Calculated properties

DFT (r2SCAN) run on Cu adatom on the mixed Al–Cu termination of C2/m CuAl(100), lowest-energy termination of the ideal cut, indices refer to the β = 125° cell (remark: this method missed its lab check on pure metals' adatoms; a lower form of the defect may exist; this ideal face wouldn't be stable in equilibrium) finished: migration barrier (along [0-10]) = 0.21 eV, activation energy of diffusion, formation plus migration (along [0-10], stoichiometric crystal at 300 °C) = 1.06 eV
RPBE//rev-vdW-DF2 run on surface dissociation step CH3CH(CH3)N* + * → CH3C(CH3)N* + H* on Ni/Si-terminated NiSi(111) finished: activation barrier from the adsorbed reactant = 0.56 eV
rev-vdW-DF2 run on surface-bound CO on the mixed Al/Co-terminated (110) plane of CoAl, slab area 0.91 × 10⁻¹⁴ cm² per cell (remark: not checked against measurements; the program warned about an electronic state) finished: mean adsorption energy per adsorbate (negative if bound) (4.4 per nm²) = -2.30 eV
r2SCAN+rVV10 run on Pca2₁ ZrO2 with 6.25% Er on cation sites, compensated by vacancies on 1.56% of O sites, (001) epitaxial film, -2% biaxial strain, alloy modeled by one Zr30Er2O63 SQS (remark: not checked against measurements; 4f levels left out) finished: calculated band gap (counting any defect levels) = 3.73 eV